* TiSiC2 [P3m1, trigonal]: LDA (remark: doubtful) hole mass (harmonic mean over directions) 0.710 m_e
* AlH3 [R-3c, rhombohedral], under uniaxial strain of +2% in the [0001] direction: r²SCAN (remark: doubtful) hole mass (harmonic mean over directions) 2.591 m_e
* AlInO3 [R3c, rhombohedral]: r²SCAN hole mass (harmonic mean over directions) 2.763 m_e
* TiZrO4 [Pmn21, orthorhombic], +2% biaxial strain parallel to (001), zero out-of-plane strain: GGA-PBE (remark: doubtful) hole mass (harmonic mean over directions) 4.620 m_e
* BiNa2SbO6 [R3, rhombohedral], under biaxial strain of -1% in the (0001) plane: GGA-PBE (remark: doubtful) hole mass (harmonic mean over directions) 7.001 m_e
* TiSiO4 [Pnc2, orthorhombic], under biaxial strain of -1% in the (001) plane: GGA-PBE hole mass (harmonic mean over directions) 1.563 m_e, energy relative to the unstrained cell 3.463 meV/atom, mean in-plane stress, positive in tension -5.548 GPa
* CHf3O8 [R3m, rhombohedral]: GGA-PBEsol (remark: doubtful) hole mass (harmonic mean over directions) 2.098 m_e
* cubic TaKO3, under biaxial strain of -2.4% in the (001) plane: SCAN (remark: doubtful) hole mass (harmonic mean over directions) 1.431 m_e
* H2ZrTeO6 [R-3, rhombohedral], P = 16 GPa: r²SCAN (remark: doubtful) hole mass (harmonic mean over directions) 1.081 m_e
* GaCu2ScO4 [C2/m, monoclinic]: GGA-PBEsol (remark: doubtful) hole mass (harmonic mean over directions) 4.243 m_e
* TaScBa2O6 [Pmm2, orthorhombic], under uniaxial strain of -3% in the [100] direction: r²SCAN (remark: doubtful) hole mass (harmonic mean over directions) 1.674 m_e
* NaLiVNbS6 [R3]: GGA-PBE hole mass (harmonic mean over directions) 0.866 m_e
* La3Si2N3O4 [Immm, orthorhombic], under biaxial strain of +0.75% in the (001) plane: GGA-PBE hole mass (harmonic mean over directions) 0.958 m_e, energy relative to the unstrained cell 1.329 meV/atom, mean in-plane stress, positive in tension 2.356 GPa
* ZrHfSr2O6 [P4/mbm, tetragonal], +2.4% biaxial strain parallel to (001), zero out-of-plane strain: GGA-PBE (remark: doubtful) hole mass (harmonic mean over directions) 2.268 m_e
* Ga3Al2P5 [I-4m2], on the lattice of Ga3Al2As5: WC hole mass (harmonic mean over directions) 0.182 m_e
* Al5Ga2As7 [C2, monoclinic], under biaxial strain of +1.5% in the (100) plane: GGA-PBEsol hole mass (harmonic mean over directions) 0.176 m_e, energy relative to the unstrained cell 3.536 meV/atom, mean in-plane stress, positive in tension 1.679 GPa
* HfLaNO2 [Pmma, orthorhombic], P = 3 GPa: r²SCAN hole mass (harmonic mean over directions) 0.635 m_e
* Ti2SrBaO6 [P4/mmm, tetragonal], lattice fixed to that of BaSrHf2O6: LDA+U (remark: doubtful) hole mass (harmonic mean over directions) 1.236 m_e
* Sr2OF2 [Cmmm, orthorhombic]: GGA-PBEsol (remark: doubtful) hole mass (harmonic mean over directions) 3.067 m_e
* ZrPbO3 [Pm-3m, cubic], lattice fixed to that of PbTiO3: GGA-PBEsol hole mass (harmonic mean over directions) 0.371 m_e
* NbTaAlYO8 [P2, monoclinic], under uniaxial strain of +2% in the [010] direction, other dimensions fixed: GGA-PBE hole mass (harmonic mean over directions) 1.820 m_e, energy relative to the unstrained cell 2.563 meV/atom, uniaxial stress, positive in tension 3.756 GPa
* Sn2BiNaO6 [P4mm, tetragonal]: GGA-PBE hole mass (harmonic mean over directions) 1.074 m_e
* Zn3MgCa2O6 [R3, rhombohedral], under biaxial strain of -3% in the (0001) plane: GGA-PBE hole mass (harmonic mean over directions) 1.895 m_e, energy relative to the unstrained cell 11.58 meV/atom, mean in-plane stress, positive in tension -4.488 GPa
* BiRbCs2F6 [Fm-3m, cubic]: LDA hole mass (harmonic mean over directions) 1.220 m_e